Simulation summary

transition-state theory on r2SCAN+rVV10 (no better than guessing on published processes) run on bare Mo(110) versus amorphous Ta2O5 with 4.7 OH per nm², initial uptake of MoCl5 after the inhibitor aniline (100 Pa; a full layer wherever it stays), precursor at 10 Pa (remark: this method missed its lab check on sticking probabilities; first steps on ideal surfaces, not a film's selectivity; one patch of a glass that a learned potential made; the limits are for a further step that takes 1 s or no time; the slab has a lower form; this approach missed its lab check on selectivity; uptake on Ta2O5 is rough) finished: lower limit of log10 of the uptake rate on Mo(110) over that on Ta2O5 (250 °C) = 2.8, lower limit of log10 of the uptake rate on Mo(110) over that on Ta2O5 (400 °C) = 1.3, lower limit of log10 of the uptake rate on Mo(110) over that on Ta2O5 (550 °C) = 0.8, upper limit of log10 of the uptake rate on Mo(110) over that on Ta2O5 (250 °C) = 11.4, upper limit of log10 of the uptake rate on Mo(110) over that on Ta2O5 (400 °C) = 12.7, upper limit of log10 of the uptake rate on Mo(110) over that on Ta2O5 (550 °C) = 13.4